First-principles data

| formula | space group | system | theory | remark | IP [eV] |
|---|---|---|---|---|---|
| As$_2$Ge | - | neutral Ge vacancy (VGe) (site 2 of 2) in a sheet, 48-atom cell | hybrid DFT (HSE06) | - | 5.57 |
| GeTe | P3m1 | sheet, 2 layers | rVV10 | doubtful | 5.13 |
| AsP | P2$_1$/m | 2D sheet, 2 layers | r2SCAN+D3(BJ) | - | 5.51 |
| NaCd2InS4 | I-42m | (100) surface, 6.0 Å film | DFT (PBEsol) | - | 5.58 |
| CaCoF4 | I41/a | (001) surface, 10.9 Å film | HISS | - | 8.55 |
| KCuS | Pnma | (001) surface, 9.3 Å film | DFT (r2SCAN) | - | 3.63 |
| BaHfSe$_3$ | Cmcm | (010) face, 10.7 Å film | optB88-vdW | - | 4.31 |
| YAlCO | R-3m | (11-20) surface, 8.6 Å film | hybrid DFT (HSE06) | - | 3.59 |
| ordered Rb$_2$S$_{0.5}$Se$_{0.5}$ | P4/mmm | (101) face, 18.0 Å film | hybrid DFT (HSE06) | - | 3.47 |
| FrLiPo | P4/nmm | (100) face, 10.3 Å film | HSE12s+SOC | - | 3.43 |
| Ra2SrPo3 | P-3m1 | (10-10) surface, 17.4 Å film | DFT (r2SCAN) | - | 4.32 |
| BaCuSbSe$_3$ | P2$_1$/m | (010) face, 6.2 Å film | DFT (PBEsol) | - | 4.17 |
| Pb2FeTaO6 | I4/m | (100) surface, 11.2 Å film | r2SCAN+rVV10 | not the ground state | 5.52 |
| AlIrMgTi | F$\bar{4}$3m | (110) face, 4.4 Å film | r2SCAN+SOC | - | 4.17 |
| NiO$_6$RuSr | P312 | (11$\bar{2}$0) face, 10.0 Å film | TASK | - | 5.89 |
| Sr2IrNiO6 | I4/m | (100) surface, 10.9 Å film | DFT (r2SCAN) | - | 5.00 |